With r2SCAN+rVV10, we obtain for a single Ag adatom on W(100) (remark: the slab's magnetism may be an artefact) a d_min(adatom–W) at the lowest-energy adsorption site of 2.85 angstrom, a height above the topmost atom of the clean surface at the most stable adsorption site of 1.80 angstrom, a Bader charge at the most stable site of -0.36 e and an absolute Hirshfeld spin moment of the adatom at its most stable site of 0.00 μ_B.
Calculations on a single Ta adatom on the bare W termination of WC(0001) with r2SCAN+rVV10 yield a d_min(adatom–W) at the lowest-energy adsorption site of 2.60 angstrom, a height above the topmost atom of the clean surface at the most stable adsorption site of 1.96 angstrom, a Bader charge at the most stable site of 0.34 e and an absolute Hirshfeld spin moment of the adatom at its most stable site of 0.00 μ_B.